DFT results

Crystal & Symmetry & System & Theory & ²⁷Al quadrupolar coupling constant [MHz] & Spin-up minus spin-down electron count in the atom's Voronoi cell [electrons] \\
\hline
wurtzite AlN & P6$_{3}$mc, #186 & Sc dopant on an Al site neighboring a Li dopant on an Al site, charge -1, spin 1/2, about Cs symmetry, nucleus: Al with 4 N at 1.88 to 1.91 Å, 2.92 Å from the atom with the most spin & PBEsol on HSE06 geometries & 2.03 & 0.000 \\
alpha-Al$_{2}$O$_{3}$ & - & Ir dopant on an Al site, charge +3, spin 3/2, about C3 symmetry, nucleus: Al with 6 O at 1.78 to 2.15 Å, 2.79 Å from the atom with the most spin & PBEsol on HSE06 geometries & 12.3 & 0.004 \\